According to DFT-LDA, Pb$_{2}$S$_{2}$SeSn$_{2}$Te (Pm, no. 6) (4 + 4 superlattice) (remark: doubtful: it includes the strain energy of another functional's geometry) has an energy of formation of -0.43 eV per atom. At the MACE-MPA-0 (machine-learned potential) level, ordered In$_{0.5}$Ga$_{0.5}$Sb (P3m1, no. 156) shows an energy of formation of -0.13 eV per atom. At the DFT-LDA level, AgNiPdSn (P3m1, no. 156) (remark: doubtful: it includes the strain energy of another functional's geometry) shows an energy of formation of 0.04 eV per atom. At the r2SCAN meta-GGA level, Zr2Mo (Fmmm) (remark: doubtful: it includes the strain energy of another functional's geometry) shows an energy of formation of 0.09 eV per atom. At the LAK level, Mo$_{2}$Ta (Fmmm, no. 69) (remark: doubtful: it includes the strain energy of another functional's geometry) shows an energy of formation of -0.06 eV per atom. At the DFT (PBE) level, ordered SnS$_{0.5}$Se$_{0.5}$ (P3m1, no. 156) shows an energy of formation of -0.38 eV per atom. According to TPSS, C$_{3}$HfSi$_{2}$ (P6$_{3}$mc, no. 186) has an energy of formation of -0.16 eV per atom. According to DFT (PBEsol), Mg3O2Se (P-3m1) has an energy of formation of -1.96 eV per atom. At the DFT (PBE) level, AgAuBa$_{2}$Bi$_{2}$ (P$\bar{6}$m2, no. 187) (1 + 1 superlattice) shows an energy of formation of -0.75 eV per atom. At the MACE-MPA-0 (machine-learned potential) level, Au$_{3}$Mg (P6$_{3}$/mmc, no. 194) shows an energy of formation of -0.40 eV per atom. At the DFT (PBEsol) level, Ge$_{4}$NiPdPt$_{2}$ (Pm, no. 6) (1 + 1 superlattice) (remark: doubtful: it includes the strain energy of another functional's geometry) shows an energy of formation of -0.46 eV per atom. According to SCAN, Al$_{4}$CuNiRhRu (Pm, no. 6) (2 + 2 superlattice) (remark: doubtful: it includes the strain energy of another functional's geometry) has an energy of formation of -0.85 eV per atom. According to r2SCAN meta-GGA, a sheet of CdCl$_{2}$ (remark: doubtful: it includes the strain energy of another functional's geometry) has an energy of formation of -1.36 eV per atom. At the PET-OMat-S (machine-learned potential) level, CNTaW (P3m1, no. 156) (4 + 4 superlattice) shows an energy of formation of -0.07 eV per atom. At the DFT-LDA level, AlPS$_{2}$Se$_{2}$ (P$\bar{4}$, no. 81) (remark: doubtful: it includes the strain energy of another functional's geometry) shows an energy of formation of -0.51 eV per atom. According to SCAN, Pd4SiGe3 (Pm) (remark: doubtful: it includes the strain energy of another functional's geometry) has an energy of formation of -0.54 eV per atom.